crystal  space group  system  method  remark  result
amorphous In2O3  -  O atom (neighbours In at 2.11 Å (which has 5 O), In at 2.14 Å (6 O), In at 2.18 Å (5 O); 3.76 Å from the defect) at an O vacancy with one H 2.5 Å away (charge -1; as H on metal; the missing O was bonded to 3 In; the metals nearest to the vacant site are In at 1.7 Å, In at 2.0 Å, In at 2.5 Å, In at 3.3 Å and In at 4.0 Å)  r²SCAN  not checked against measurements; a learned potential made the glass; it may ionize in a larger cell; metals trap two of the electrons, and in HSE06 such forms are almost never as stable as charge +1; without the cell's charged background, about 0.2 eV higher per unit of positive charge; with the core hole its sign may differ  initial-state O 1s binding energy relative to the average for oxygen in the defect-free film -0.37 eV; initial-state O 1s core-level binding energy shift relative to the same atom in the defect-free structure -0.42 eV
CH₃ adsorbed on the Si-terminated (111) face of C54-type TiSi₂ after preadsorption of 17.6 Ti atoms per nm²  -  1.36 nm² of surface per periodic cell  rev-vdW-DF2  the program warned about an electronic state  shortest interfacial C–Ti bond, adsorbate C to surface Ti 2.17 Å; max. C-H bond length (adsorbate) 1.12 Å
LaCl₃(10-10) facet  -  ligand transfer Cl* + HI → I* + HCl, which hands I to a top La atom (originally bonded to 8 Cl), simulation cell with a 1.96 nm² cross-section parallel to the surface  r2SCAN+rVV10  -  ZPE correction to the adsorption energy before reaction 0.03 eV; ZPE correction to the reaction energy (separated reactants → separated products) 0.02 eV
In-Ga-Zn oxide (amorphous, 2:3:1 metal atomic ratio)  -  Zn atom (neighbours O at 2.05, 2.10, 2.12 and 2.14 Å; H at 1.74 Å; nearest metal Ga at 2.87 Å; 1.74 Å from the defect) at interstitial H (charge -1; as H on metal; nearest metals Zn at 1.7 Å, Zn at 2.0 Å, In at 2.4 Å, In at 2.8 Å and Ga at 3.6 Å)  LAK ΔSCF on r2SCAN geometries  not checked against measurements; a learned potential made the glass; usually not the lowest form at this charge; includes a lasting rearrangement of the glass; without the cell's charged background, about 0.2 eV higher per unit of positive charge  zinc 2p core-level binding energy minus its mean value in the film without defects -0.12 eV
Ga dangling bond back-bonded to three N atoms near the interface of SiO₂ on the polar faces of GaN  -  0.7 Å into the GaN from interface 1, the Ga face, (0001), of GaN against SiO2, total charge 0, reaction: among the atoms of Ga• + H2S, a step that breaks Ga-O, Ga-O and S-H and forms Ga-H and Ga-S  r2SCAN+rVV10  one path at one site in one model; not checked against measurements  energy of the final state relative to the initial state -1.12 eV
bare Cu(111) surface  -  band of the symmetric C-H stretch of CH3 bonded to N (2 modes per cell) at the reacting site after the step SiMe3(NMe2) → SiMe3* + NMe2*, cell covering 0.9 square nanometres  r2SCAN+rVV10  such values missed their lab check in r2SCAN+rVV10; the product may have lower forms  intensity-weighted ⟨ν̃_harm⟩ 2893 cm^-1; Morse-corrected vibrational frequency 2741 cm^-1; harmonic frequency ω of the deuterated analog (D for H) 2081 cm^-1
an adlayer of atomic Al on Al-terminated D023-ZrAl3(110)  -  1.47 nm² cell  rev-vdW-DF2  lies above a mixture of thinner and denser layers in rev-vdW-DF2  average Bader charge per adsorbate at a coverage of 10.2 nm⁻² 0.09 e; work function of the adsorbate-covered surface at 12.2 per nm² 4.38 eV; average Bader charge per adsorbate at a coverage of 12.2 nm⁻² 0.05 e; work function of the adsorbate-covered surface at 14.3 per nm² 4.33 eV; average Bader charge per adsorbate at a coverage of 14.3 nm⁻² 0.03 e
Ni(CH₂CHCH₂)₂ on Ni-terminated δ-Ni₂Si(100), indexed with b < a < c  -  -  optB88-vdW//rev-vdW-DF2  the same calculation in rev-vdW-DF2 missed its lab check on binding energies  ΔG_ads (harmonic approximation, 200 °C, 10 Pa) -1.56 eV; ΔG_ads (harmonic approximation, 300 °C, 10 Pa) -1.28 eV; ΔG_ads (harmonic approximation, 400 °C, 10 Pa) -0.99 eV
Al(CH₃)₂Cl(a) → Al(CH₃)Cl(a) + CH₃(a) on Al-terminated Al₃Ti(110) with 3.6 adsorbed CH₃CH(CH₃)O per nm²  -  1.4 nm² of surface per periodic cell  r2SCAN+rVV10//rev-vdW-DF2  the same calculation in rev-vdW-DF2 missed its lab check on clean surfaces' barriers; the layer rearranges into a higher form than its reference, and a lower one may exist; no saddle, and the path may rise further  highest energy on the proposed pathway, relative to the vapor-phase reactant -0.75 eV
cubic GaP  F-43m  Mg on Ga's site at the P core of the 30° Shockley partial, Burgers vector 1/6⟨112⟩, line along ⟨110⟩, glide plane (111), core structure: glide set, with its core atoms paired along the line, one defect per 15.4 Å of line  HSE06 on r2SCAN geometries  not checked against measurements  most stable charge state at the dislocation core with the Fermi level at mid-gap -1 e; thermodynamically stable defect charge state in bulk, midgap Fermi level -1 e
bond scission in HCOOH* to give HCO* and OH* on Mo(321) with a pre-existing CO adlayer of density 9.0 nm⁻²  -  1.11 nm² of surface per periodic cell  r2SCAN+rVV10//rev-vdW-DF2  not checked against measurements; the surface itself rearranges; the layer rearranges into a higher form than its reference, and a lower one may exist; the layer has a lower arrangement that the search missed; the search may have missed a lower arrangement of the layer  reaction energy with each species adsorbed separately -1.26 eV
bond-breaking step that turns adsorbed SiH₂I into adsorbed SiHI plus hydrogen adatom on Si/Ti-terminated Ti₅Si₃(0001)  -  -  RPBE//rev-vdW-DF2  the program warned about an electronic state  forward activation barrier from the adsorbed reactant 0.50 eV
Ga-Zn-O in the amorphous phase (Ga:Zn at. ratio 5:1)  -  O atom (bonded to 3 Ga and 1 Zn at 1.96 to 2.06 Å), defect-free quenched configuration #4  r2SCAN with semicore states  such values missed their lab check; a learned potential made the glass  C_Q(¹⁷O) -2.78 MHz
elementary step Al(CH₃)F₂* + * → Al(CH₃)F* + F* on Pt(111)  -  -  rev-vdW-DF2  this method missed its lab check; a bond is so stretched that an adsorbate may be little more than its pieces; the top lies below the separated reactants or products  forward activation barrier from the adsorbed reactant 1.36 eV
NiCp(NO) adsorbed on Ni/Si-terminated NiSi(111) precovered with 5.2 CH3 per nm²  -  1.16 nm² cell  rev-vdW-DF2  the layer rearranges into a higher form than its reference, and a lower one may exist; an adsorbed state may be short-lived  nickel–nitrogen bond length in the adsorbate 1.96 Å; nitrogen–oxygen bond length in the adsorbate 1.45 Å
H-terminated Si(100)-(2×1) (one H per dimer atom)  -  etch step H2O2(g) → H2O (near the surface, with no covalent bond to it) + O (on a further Si and a further Si), with the surface's Si-Si parted (the first reaction of H2O2 near the Si-Si dimer bond of (*Si)2(*SiH)SiH; biaxially strained by -2%), computational cell spanning 1.14 nm² in the surface plane  r2SCAN+rVV10  not checked against measurements  adsorption energy of the pre-reaction complex (negative if exothermic) -0.26 eV; energy of the product state with respect to the non-interacting reactants -5.38 eV